Task: estimate the revPBE+D3(BJ) result for selenium disulphide [C2, no. 5] (remark: doubtful).
Answer: harmonic mean of the directional hole effective masses 0.584 m_0